At the a calculation of the electrons' pair interaction (RPA screening on LDA's bands) level, Zr6TiN6H2 (R-3m) shows an electron-electron repulsion parameter μ of 0.21.
At the a calculation of the electrons' pair interaction (RPA screening on LDA's bands) level, rock-salt TiN (Fm-3m) shows an electron-electron repulsion parameter μ of 0.26.
According to a calculation of the electrons' pair interaction (RPA screening on LDA's bands), NaCl-type ScSe has an electron-electron repulsion parameter μ of 0.29.
At the a calculation of the electrons' pair interaction (RPA screening on LDA's bands) level, Zr3Li2N4 (R-3m) shows an electron-electron repulsion parameter μ of 0.24.